{"formula": "MgCd2Se2Te", "sg": "Cmc2_1", "xc": "DFT (LDA)", "heat of formation [eV per atom]": -0.64}